Computed values

crystal & space group & system & functional & DOS near E$_F$ (about ±0.2 eV) [states/eV per atom] & strain energy per atom [meV/atom] & σ (uniaxial, tension positive) [GPa] \\
\hline
As1 Pd1 Rh1 & P-62m & +2% strain along the [0001] axis, no transverse cell relaxation & DFT-r2SCAN & 0.272 & 3.823 & 4.263 \\